DFT results

HSE06 run on Ba₂CuAg in R3m, rhombohedral finished: V/N = 40.3 A^3/atom